Calculated properties

* Hf3SnO8 in P2, at 300 K: r2SCAN lattice thermal conductivity within one 100 nm grain (a) 7.3 W/(m K), lattice thermal conductivity within one 100 nm grain (b) 5.2 W/(m K), lattice thermal conductivity within one 100 nm grain (c) 7.9 W/(m K)